Simulation summary

Br1 F2 K1 Pb1 (Cmcm); optB86b-vdW; average electron effective mass: 0.93 mₑ